DFT results

Formula; Space group; Theory; Mean surface energy of the equilibrium shape, from slabs that a learned potential relaxed and DFT didn't [J/m²]; Share of the equilibrium shape on its main form of face, from slabs that a learned potential relaxed and DFT didn't [%]; Flatness of the equilibrium shape, from slabs that a learned potential relaxed and DFT didn't; Elongation of the equilibrium shape, from slabs that a learned potential relaxed and DFT didn't; Sphericity of the equilibrium shape, from slabs that a learned potential relaxed and DFT didn't
MnNi7As2; #139; a learned potential, on slabs that it relaxed and DFT didn't; 1.74; 18; 1.142; 1; 0.97